Calculated properties

HgMo3Se6 (space group C2/m) was studied in r2SCAN+rVV10, where its total magnetic moment per atom equals 0.00 μB per atom.

Within Boltzmann equation in r2SCAN, LiTaO2 (space group No. 194) is found to have a proportion of κL due to wave-like phonon tunnelling at room temperature (Boltzmann equation, r2SCAN) of 0.38 %, a r2SCAN anisotropy ratio (max/min) of the lattice thermal conductivity κL at room temperature of 4.5, a lattice thermal conductivity along the least conductive direction at room temperature (r2SCAN) of 8.01 W/m-K, a mean phonon Γ/ω (r2SCAN, 300 K) of 1.6 % and an average lattice thermal conductivity at room temperature from the Boltzmann transport equation with r2SCAN of 26.68 W/m-K.

SnGeSi4 (space group No. 10) was studied in r2SCAN, where its cell volume per atom equals 23.4 Å³/atom.

RbBaAsSe4 (1 0 0) (space group No. 62) was studied in r2SCAN+rVV10, where its ionization potential equals 4.45 eV.

Y3CuO6 (space group No. 2) was studied in r2SCAN+U, where its shear modulus μ equals 68 GPa and its Young's modulus equals 178 GPa.

Hf2Fe3Co (space group P63/mmc) was studied in r2SCAN, where its cell volume per atom equals 14.4 Å³/atom.

Within r2SCAN0, CaHgO2 (space group Cmcm) is found to have a low-frequency dielectric constant of 5.5.

LiBe2AlS4 (space group No. 33) was studied in r2SCAN, where its shear modulus μ equals 41 GPa and its Young's modulus equals 104 GPa.

Within r2SCAN, the (100) surface of LiCuTe (space group I-4c2) is found to have a γ_surf of 0.41 J/m2.

MoO3 (space group P-1) was studied in r2SCAN, where its D_calc equals 4.47 g/cm³, its energy above the convex hull of competing phases equals -33 meV/atom and its energy of cohesion equals 5.61 eV/atom. In the lab, MoO3 (Pnma) shows a density of 4.69 g/cm³ (298 K). In the lab, MoO3 (orthorhombic, Pnma) shows a cohesive energy of 2136 kJ/mol (atomization energy at 0 K).

Within Boltzmann equation in r2SCAN+U, MgNiO2 (space group No. 166) (temperature: 300) (remark: without scattering by spins) is found to have an average lattice thermal conductivity at room temperature (r2SCAN+U) of 25.2 W/m-K, a minimum over directions of the lattice thermal conductivity κl at room temperature from Boltzmann transport using r2SCAN with a Hubbard U correction of 21.84 W/m-K and a lattice thermal conductivity anisotropy κ_max/κ_min at room temperature (r2SCAN+U, BTE) of 1.23.

Within HSE06, Y2CF2 (space group No. 164) is found to have a computed minimum direct band gap of 2.15 eV.